First-principles data

Zn2SnO4 (P4122) with Si on 6.25% of the Zn sites (1.5×10²¹ cm⁻³), periodic array of neutral dopants, site beside 4 O, at the undoped r2SCAN lattice, a competing form, moved to the site beside 6 O, site symmetry 2
functional: DFT (r2SCAN)
remark: not checked against measurements
energy relative to the preferred form with site symmetry 2: 0.09 eV
average bond length around Si: 1.836 Å
shortest Si nearest-neighbor distance: 1.797 Å
longest bond length around Si: 1.887 Å
deviation of the silicon position from the ideal site: 0.08 Å